LDA gives a neutral vacant S site (4-fold site) in cubic V4PS8 [F-43m] (vs. pure elements, 26 atoms/cell) (remark: doubtful: it includes the strain energy of another functional's geometry) a ΔEf of 2.23 eV. optPBE-vdW gives the (010) orthorhombic ordered Cd0.2Zn0.8S0.6Te0.4 surface [Imm2] (8.1 Å thick layer) a valence band maximum below the vacuum level of 5.10 eV. HSE12 gives a nanosheet of triclinic Ti2PdS6 [P-1] (3-layer-thick film) a calculated min. direct gap of 1.638 eV. PET-OMat-S (machine-learned potential) gives Bi substituting for Hf in SrHfO3 [Pnma] (1 in 8) a ΔE_sub of 8.56 eV. r2SCAN+D3(BJ) gives a Bi atom occupying a Te lattice site (next to 3 Ag and 1 Te) in triclinic Ag2Te2S [P-1] (1-in-12 replacement) a density of electronic states g(E) within roughly 0.4 eV on either side of the Fermi level of 0.362 states/eV per atom. HSE06 predicts that a Pt atom occupying a Sn lattice site in cadmium tin diphosphide chalcopyrite (1-in-8 replacement) has a calculated largest eigenvalue gap in the neighborhood of the Fermi level of 0.247 eV and a calculated E_gap (HOMO-LUMO) of 0.000 eV. Measurements on undoped CdSnP2 (chalcopyrite, I-42d) find a band gap of 1.17 eV. rev-vdW-DF2 gives the (110) monoclinic Au8Ga2Sb surface [C2/m] (3.7 Å thick layer) (remark: doubtful: it includes the strain energy of another functional's geometry) an E_surf of 0.96 J/m2. HISS predicts that the (100) orthorhombic lead monoxide surface [P212121] (7.9 Å thick layer) has a valence band maximum below the vacuum level of 5.46 eV.